Simulation summary

formula; space group; functional; highest infrared-active longitudinal optical mode frequency [cm⁻¹]; measured
TiBi2CaO6; R3; r²SCAN; 679; -
Ba2Pt3O8; C2/m; r²SCAN; 639; -
HgTe; P3221; r2SCAN and r2SCAN+rVV10; 176; HgTe (cubic, F-43m): zone-centre LO phonon = 138 cm⁻¹
GaSiPS; P3m1; r2SCAN and r2SCAN+rVV10; 495; -